Simulation summary

We ran DFT-HSE06 on Na4AlGaF10 (C2/m) and found that its mixing energy relative to Na2AlF5 and Na2GaF5 in the Immm structure is 0.553 meV atom⁻¹.